Simulation summary

| Crystal | Case | Functional | Remark | Result |
|---|---|---|---|---|
| a-InGaZnO (In:Ga:Zn = 1:4:1) | O atom (bonded to 1 In and 2 Ga; to 1 In, 2 Ga and 1 Zn without the defect; 3.48 Å from the defect) at interstitial H (charge +1; as a hydroxyl; nearest metals In at 2.4 Å, Ga at 2.5 Å, Ga at 2.6 Å, Ga at 2.8 Å and Ga at 3.0 Å) | LAK on r2SCAN geometries | such values missed their lab check; a learned potential made the glass | ¹⁷O quadrupole coupling constant (C_Q) 5.26 MHz |
| P-doped silica glass (PSG, atomic P/Si = 1/8, Si32P4O74 supercell) | reaction Si-O + HCl → Si-Cl + H-O of one molecule with one Si-O bond, reacted configuration for one typical 1.62 Å bond, starting first shell of attacked Si: 4 O, of departing O: 2 Si, starting angle at O 141° | r2SCAN+rVV10 | the glass is a bond-switching model; other bonds change too | internuclear distance r between the attacked silicon and the leaving oxygen 3.56 Å; Si(attacked)–Cl(molecule) distance 2.23 Å; Cl–H distance (Cl from the molecule, H the transferred atom) 3.75 Å; O(leaving)–H(transferred) distance 0.97 Å |
| gas-phase reaction ZrF3 → ZrF2 + F | - | r2SCAN-D4//PBE0-D3(BJ) | not checked against measurements; a ground state's spin is unsure | bond-breaking enthalpy at 298 K 670.2 kJ mol⁻¹ |
| wurtzite CoO(0001) with 5.7 bridging OH per nm² (a model of cobalt's native oxide) | HfCl4 adsorbed on a full inhibitor layer of butanethiol (bound by BuSH + OH* → C4H9S* + H2O; 5.7 per nm²), 1.40 nm² cell | transition-state theory on optB88-vdW//r2SCAN+rVV10 | not checked against measurements; this method nearly closes the oxide's gap; with estimated vibrations | log10[k_des,mol (s⁻¹)] at 150 °C 12.7 |
| the aqueous cleavage of the Hf-O bond of Hf(OH)3-OHf(OH)3 (a cluster model of HfO2) by HF | 3 further explicit waters, etchant at 1 mol/L, a path on which the metal first binds the new group | r2SCAN-D4/SMD//B3LYP-D4 | this method missed its lab check; includes the metal's uptake of water; the metal may hold too few waters; forms with a further bridge, which can be much lower, were left out | relative Gibbs energy of the pre-reactive complex (25 °C, separated reactants as zero) -83.0 kJ mol⁻¹; G_rel of the 1st TS (forming Hf–F bond, 25 °C, zero at separated reactants) -67.1 kJ mol⁻¹; relative Gibbs energy ΔG of the intermediate (bond uncleaved, incoming non-water group bound to the metal, 25 °C, separated reactants as zero) -141.2 kJ mol⁻¹; free-energy change from the separated reactants to the second transition state (Hf–O bond scission accompanied by hydrogen transfer) at 25 °C -90.7 kJ mol⁻¹; Gibbs free energy of the product complex relative to the separated reactants at 25 °C -104.8 kJ mol⁻¹ |
| gas-phase ion-pair formation e⁻ + WF5(OtBu) → WF5⁻ + OtBu⁺ (rearranged) + e⁻ | - | B2GP-PLYP-D3(BJ)//ωB97X-D3(BJ) | not checked against measurements | minimum energy thermochemically required for the reaction at 0 K 7.91 eV |
| Ti(NH)I* dissociation to TiNI* + H* on the TiN(100) surface exposing both N and Ti | - | RPBE//rev-vdW-DF2 | the barrier may be too low, as DFT didn't follow the whole path | E_a from the adsorbed reactant 0.97 eV |
| adsorption structure of ZrCl4 on unterminated cubic TaN(100), distorted | intact molecule, surface coverage 0.65 nm^-2 | r2SCAN+rVV10 | the thin slab distorts; the surface is metastable, as it has a lower form | energy cost of deforming the surface to its adsorbed geometry 1.37 eV; deformation energy of the adsorbate 2.92 eV; adsorbate-slab interaction energy, excluding deformation energies -8.92 eV; nonlocal vdW term of the adsorption energy -0.81 eV; zero-point vibrational energy difference upon adsorption 0.04 eV; maximum harmonic frequency of the adsorbate 314 cm⁻¹ |